crystal & space group & system & theory & result \\
\hline
In4N2PSb & Amm2 & S substituting for Sb, 1 in 4 & r2SCAN & a 3.928 Å; length of lattice vector b 7.894 Å; lattice constant c 11.16 Å; mean dopant–neighbour distance over the 4 closest atoms 2.567 Å; relative change in mean atomic volume -2.043 % \\
Sr3Al2SnO9 & P-3m1 & Si substituting for Al, 16.7% Si & r2SCAN & a 5.472 Å; lattice constant c 6.720 Å; mean dopant–neighbour distance over the 6 closest atoms 1.801 Å; relative change in mean atomic volume -1.146 % \\